Calculated properties

Task: estimate the r2SCAN meta-GGA result for VReAs2 (vanadium rhenium arsenide) (P2_1/m).
Answer: volume per atom 15.8 Å3/atom

Task: estimate the r2SCAN meta-GGA result for the Zr-Pd-Cu-Al compound Zr3Pd2CuAl3 (P-62m).
Answer: elastic shear modulus 44 GPa and tensile modulus 120 GPa

Q: What does r2SCAN meta-GGA give for Lu2GaAlO6 (P21/c)?
A: The formation energy is -3.29 eV atom⁻¹.

Q: What does HSE06 hybrid DFT give for ScAsO3 (R3m)?
A: The calculated energy gap is 5.65 eV.

Task: estimate the r2SCANh result for Ca2GeSiN4 (Cm).
Answer: formation energy -1.05 eV atom⁻¹

Task: estimate the r2SCAN+U+rVV10 result for TlVCl3 (P63/mmc).
Answer: volume per atom 24.4 Å3/atom

Q: What does HSE06 hybrid DFT give for CsZnGaF6 (cesium zinc gallium fluoride) (Imma)?
A: The net magnetization is 0.00 μB per atom.

Task: estimate the r2SCAN+U result for Ba2MnRuO6 (barium manganese ruthenium oxide) (I4/mmm).
Answer: crystallographic density D_x 6.74 g/cc, formation energy ΔE_cp relative to the most competing phases 7 meV/atom and total density of states (TDOS) at E_F 0.05 per eV per atom